When Pd₃B in Pnma is calculated with r²SCAN+rVV10//rev-vdW-DF2 (remark: not checked against measurements; counts from a falsely ferromagnetic state of an element), the formation enthalpy at 298 K including harmonic vibrational contributions is -0.280 eV/atom. We ran r²SCAN+rVV10//rev-vdW-DF2 on Cu₄Al in P2₁3 and found that its formation enthalpy at 298 K including harmonic vibrational contributions is -0.121 eV/atom. When Pd₈Al₂₁ in I4₁/a is calculated with optB88-vdW//rev-vdW-DF2 (remark: counts from a falsely ferromagnetic state of an element), the formation enthalpy at 298 K including harmonic vibrational contributions is -0.561 eV/atom. When RhZn₁₃ in C2/m is calculated with RPBE//rev-vdW-DF2 (remark: not checked against measurements), the formation enthalpy at 298 K including harmonic vibrational contributions is -0.123 eV/atom. When o-trizirconium tetranitride is calculated with rev-vdW-DF2 (remark: not checked against measurements), the Δ_fH at T = 298 K, harmonic, referenced to Zr(s) + N₂(g) at p(N₂) = 1 bar is -1.719 eV/atom. When CuP₁₀ in P1̄ is calculated with RPBE//rev-vdW-DF2 (remark: not checked against measurements), the enthalpy of formation at 298 K from solid Cu and black phosphorus (harmonic approximation) is -0.094 eV/atom. We ran r²SCAN+rVV10//rev-vdW-DF2 on ruthenium tribromide in P6₃/mcm (remark: not checked against measurements; has imaginary modes; open d shells are described poorly without a U) and found that its Δ_fH at T = 298 K, harmonic, referenced to Ru(s) + Br₂(g) at p(Br₂) = 1 bar is -0.624 eV/atom. When ReO3-type titanous fluoride is calculated with optB88-vdW//rev-vdW-DF2 (remark: not checked against measurements; open d shells are described poorly without a U), the Δ_fH at T = 298 K, harmonic, referenced to Ti(s) + F₂(g) at p(F₂) = 1 bar is -3.505 eV/atom. We ran rev-vdW-DF2 on rock-salt hafnium(III) nitride in Fm3̄m (remark: not checked against measurements) and found that its Δ_fH at T = 298 K, harmonic, referenced to Hf(s) + N₂(g) at p(N₂) = 1 bar is -1.852 eV/atom. We ran optB88-vdW//rev-vdW-DF2 on copper monoxide in P4₂/mmc (remark: not checked against measurements; open d shells are described poorly without a U) and found that its Δ_fH at T = 298 K, harmonic, referenced to Cu(s) + O₂(g) at p(O₂) = 1 bar is -0.748 eV/atom. We ran optB88-vdW//rev-vdW-DF2 on niobium(III) iodide in P6₃/mcm (remark: not checked against measurements; has imaginary modes; open d shells are described poorly without a U) and found that its Δ_fH at T = 298 K, harmonic, referenced to Nb(s) + I2(g) at p(I2) = 1 bar is -0.796 eV/atom. We ran rev-vdW-DF2 on CrB-type ZrAl in Cmcm and found that its formation enthalpy at 298 K including harmonic vibrational contributions is -0.469 eV/atom. When tungsten(IV) chloride in C2/m is calculated with optB88-vdW//rev-vdW-DF2 (remark: not checked against measurements; has imaginary modes), the Δ_fH at T = 298 K, harmonic, referenced to W(s) + Cl₂(g) at p(Cl₂) = 1 bar is -1.084 eV/atom. We ran RPBE//rev-vdW-DF2 on hafnium dodecaboride in Fm3̄m (remark: not checked against measurements) and found that its formation enthalpy at 298 K including harmonic vibrational contributions is -0.187 eV/atom. We ran rev-vdW-DF2 on alpha-aluminium trifluoride (remark: not checked against measurements) and found that its Δ_fH at T = 298 K, harmonic, referenced to Al(s) + F₂(g) at p(F₂) = 1 bar is -3.653 eV/atom. When rock-salt ScN in Fm-3m is calculated with rev-vdW-DF2 (remark: not checked against measurements), the Δ_fH at T = 298 K, harmonic, referenced to Sc(s) + N₂(g) at p(N₂) = 1 bar is -2.108 eV/atom. When molybdenum tetraphosphide in C2/c is calculated with r²SCAN+rVV10//rev-vdW-DF2 (remark: not checked against measurements), the enthalpy of formation at 298 K from solid Mo and black phosphorus (harmonic approximation) is -0.406 eV/atom. When Mo₈P₅ in Pm is calculated with RPBE//rev-vdW-DF2 (remark: not checked against measurements), the enthalpy of formation at 298 K from solid Mo and black phosphorus (harmonic approximation) is -0.491 eV/atom. We ran rev-vdW-DF2 on AlB2-type scandium diboride (remark: not checked against measurements) and found that its formation enthalpy at 298 K including harmonic vibrational contributions is -0.897 eV/atom. We ran r²SCAN+rVV10//rev-vdW-DF2 on hafnium iodide in C2/c (remark: not checked against measurements; has imaginary modes) and found that its Δ_fH at T = 298 K, harmonic, referenced to Hf(s) + I2(g) at p(I2) = 1 bar is -1.329 eV/atom. When Ti₅Si₄ in P4₁2₁2 is calculated with r²SCAN+rVV10//rev-vdW-DF2, the formation enthalpy at 298 K including harmonic vibrational contributions is -0.847 eV/atom. When tungsten hemiboride in I4/mcm is calculated with rev-vdW-DF2 (remark: not checked against measurements), the formation enthalpy at 298 K including harmonic vibrational contributions is -0.269 eV/atom. When pentascandium octachloride in C2/m is calculated with rev-vdW-DF2 (remark: not checked against measurements; has imaginary modes; open d shells are described poorly without a U), the Δ_fH at T = 298 K, harmonic, referenced to Sc(s) + Cl₂(g) at p(Cl₂) = 1 bar is -1.950 eV/atom. When delta-dinickel silicide is calculated with optB88-vdW//rev-vdW-DF2, the formation enthalpy at 298 K including harmonic vibrational contributions is -0.466 eV/atom.